Simulation summary

[PBEsol+D3] SrMgSb (I4/mmm), at 8 GPa: lowest optical-branch frequency at the BZ center (negative for an imaginary mode) = 70.09 cm-1
[GGA-PBEsol] Sc2TiZnN (P4/mmm): lowest optical-branch frequency at the BZ center (negative for an imaginary mode) = 131.5 cm-1
[GGA-PBEsol] MoPt (Pmma), +2.4% shear strain between [010] and [001]: lowest optical-branch frequency at the BZ center (negative for an imaginary mode) = 95.47 cm-1
[GGA-PBEsol] trigonal Sn₂Si₃C₄Ge (P3m1, #156), +1% uniaxial strain along [11-20]: lowest optical-branch frequency at the BZ center (negative for an imaginary mode) = 68.00 cm-1